Computed values

| Crystal | System | Functional | Remark | s-channel spin population in the atom's projector augmented-wave sphere [electrons] | Atomic p spin population (PAW sphere) [electrons] |
|---|---|---|---|---|---|
| amorphous InGaZnO4 | O atom (neighbours Ga at 1.88 Å (which has 4 O), Zn at 1.98 Å (4 O), Zn at 2.05 Å (3 O), In at 2.42 Å (5 O); 2.87 Å from the defect) at an O vacancy (charge +1; the missing O was bonded to 1 In and 3 Zn; nearest metals Zn at 1.9 Å, Zn at 2.1 Å, In at 2.1 Å, Zn at 2.5 Å and Ga at 3.3 Å) | HSE06 on r2SCAN geometries | a learned potential made the glass; it may ionize in a larger cell; this form is never the stable one in HSE06 | 0.016 | 0.040 |